ZnO, substitutional cobalt impurity at the zinc site (Co_Zn), charge +1, spin 2, about Cs symmetry, nucleus: Zn with 4 O at 1.96 to 2.03 Å, 3.23 Å from the atom with the most spin, mean of 2 alike by r2SCAN on HSE06 geometries -> ⁶⁷Zn electric quadrupole coupling e²qQ/h 9.71 MHz, net spin within the atom's Voronoi cell 0.006 electrons
P-3m1 Pt2Al3(01-12) with one adsorbed O atom per cell, surface cell area 151 Å² by r2SCAN + Boltzmann transport (remark: this method missed its lab check on pure metals) -> complement of the specularity parameter, 1 - p (0 for specular scattering) 0.610, (ρ_film − ρ0)·t/2 for a thick film with two identical surfaces, averaged over current directions 17.63 μΩ cm nm, resistivity size-effect coefficient per surface, Δρ × t, thick-film limit, transport along [2-1-10] 7.45 μΩ cm nm, resistivity size-effect coefficient per surface, Δρ × t, thick-film limit, transport along [01-1-1] 27.94 μΩ cm nm, σd (diffuse scattering, per defect) 14.0 Å², surface-defect resistivity increase times thickness, referred to the clean surface, per 1 nm⁻² of defects 4.03 μΩ cm nm